Simulation summary

(101) face of alpha-cristobalite SiO2 carrying 4.9 hydroxyls per square nanometre as single silanols, O atom (in C3H7O2Si; bonded to C; accepting 2 H bonds from O) of the adsorbed product of the step O-SiMe2(NMe2)* + HCOOH → O-SiMe2(O2CH)* + HNMe2 (earlier: SiMe2(NMe2)2 binds at O-H and loses NMe2 as HNMe2), coverage 0.61 per nm²
functional: r2SCAN ΔSCF on r2SCAN+rVV10 geometries
remark: its lab check passed, but had no case like this; the product may have lower forms
core-level O 1s binding energy (from the vacuum level of the adsorbate-free surface, calibrated to one measured line): 538.85 eV
core-level O 1s binding-energy shift (relative to the substrate's own line): 0.88 eV
initial-state part of the O 1s shift (relative to the substrate's own line): 0.77 eV
final-state (screening) part of the O 1s shift (relative to the substrate's own line): 0.11 eV